Simulation summary

Q: What does r2SCAN give for Mg5HfPd4 (space group P4/mmm)?
A: The Hf-projected spin moment magnitude from a calculation with spin-orbit coupling is 0.39 μB.

Q: What does r2SCAN give for NiPt3Ge (space group Pnma)?
A: The Ni-projected spin moment magnitude from a calculation with spin-orbit coupling is 0.82 μB.

Q: What does r2SCAN+U give for K4NaNp3O8 (space group R-3m)?
A: The Np-projected spin moment magnitude from a calculation with spin-orbit coupling is 2.75 μB and the net spin moment μS from a spin-orbit calculation is 9.59 μB per formula unit.

Task: estimate the r2SCAN result for In2NpSbO8 (space group Cmmm).
Answer: Np-projected spin moment magnitude from a calculation with spin-orbit coupling 1.65 μB

Task: estimate the r2SCAN+U+rVV10 result for MnGe3I8 (space group R-3m).
Answer: Mn-projected spin moment magnitude from a calculation with spin-orbit coupling 4.62 μB

Task: estimate the r2SCAN+rVV10 result for KMnSbSe3 (space group P2_1/m).
Answer: Mn-projected spin moment magnitude from a calculation with spin-orbit coupling 4.13 μB

Task: estimate the r2SCAN result for NaCrPaS4 (space group Imma).
Answer: Cr-projected spin moment magnitude from a calculation with spin-orbit coupling 3.14 μB, Pa-projected spin moment magnitude from a calculation with spin-orbit coupling 0.44 μB and net spin moment μS from a spin-orbit calculation 3.93 μB per formula unit

Q: What does r2SCAN+rVV10 give for CmH2Br (space group R-3m)?
A: The Cm-site μ_spin magnitude (incl. SO coupling) is 6.07 μB.

Task: estimate the r2SCAN+U result for LaW4O12 (space group Im-3m).
Answer: W-projected spin moment magnitude from a calculation with spin-orbit coupling 0.19 μB and net spin moment μS from a spin-orbit calculation 1.42 μB per formula unit

Task: estimate the r2SCAN result for Sc5TiAu4 (space group P4/mmm).
Answer: Ti-projected spin moment magnitude from a calculation with spin-orbit coupling 1.35 μB

Q: What does r2SCAN give for SrCrPa2O8 (space group Cmmm)?
A: The Cr-projected spin moment magnitude from a calculation with spin-orbit coupling is 1.70 μB.

Task: estimate the r2SCAN result for Ce2HfNbN5 (space group Cmc2_1).
Answer: Ce-projected spin moment magnitude from a calculation with spin-orbit coupling 0.70 μB

Task: estimate the r2SCAN result for V2WPd (space group Cmmm).
Answer: V-projected spin moment magnitude from a calculation with spin-orbit coupling 1.03 μB

Task: estimate the r2SCAN result for K2ReO4 (space group C2/m).
Answer: Re-projected spin moment magnitude from a calculation with spin-orbit coupling 0.28 μB

Task: estimate the r2SCAN result for CaPb2PuO6 (space group P21/c).
Answer: Pu-projected spin moment magnitude from a calculation with spin-orbit coupling 1.76 μB and net spin moment μS from a spin-orbit calculation 1.88 μB per formula unit

Task: estimate the r2SCAN+U result for NiInTeO6 (space group P4_2nm).
Answer: Ni-projected spin moment magnitude from a calculation with spin-orbit coupling 1.20 μB

Q: What does r2SCAN give for V4WRh5 (space group Pmmm)?
A: The V-projected spin moment magnitude from a calculation with spin-orbit coupling is 0.57 μB.

Task: estimate the r2SCAN+U+rVV10 result for Rb2WBr5Cl (space group Fmm2).
Answer: W-projected spin moment magnitude from a calculation with spin-orbit coupling 1.24 μB

Q: What does r2SCAN give for Fe2Pd7Pt2 (space group P-1)?
A: The Fe-projected spin moment magnitude from a calculation with spin-orbit coupling is 3.52 μB, the Pd-projected spin moment magnitude from a calculation with spin-orbit coupling is 0.30 μB, the Pt-projected spin moment magnitude from a calculation with spin-orbit coupling is 0.40 μB and the net spin moment μS from a spin-orbit calculation is 9.63 μB per formula unit.

Q: What does r2SCAN give for Ta2NiPd9 (space group P4/mmm)?
A: The Ni-projected spin moment magnitude from a calculation with spin-orbit coupling is 1.18 μB.

Q: What does r2SCAN+U give for Rb2Pu3VO12 (space group C2/m)?
A: The O-projected spin moment magnitude from a calculation with spin-orbit coupling is 0.10 μB and the net spin moment μS from a spin-orbit calculation is 6.72 μB per formula unit.

Task: estimate the r2SCAN+rVV10 result for CeIClF (space group R3m).
Answer: Ce-projected spin moment magnitude from a calculation with spin-orbit coupling 0.95 μB

Q: What does r2SCAN+rVV10 give for Tl2Pb3UTe6 (space group C2/m)?
A: The U-projected spin moment magnitude from a calculation with spin-orbit coupling is 2.06 μB.

Task: estimate the r2SCAN+U result for Sr2CrNpO6 (space group P-1).
Answer: Cr-projected spin moment magnitude from a calculation with spin-orbit coupling 2.42 μB and Np-projected spin moment magnitude from a calculation with spin-orbit coupling 1.68 μB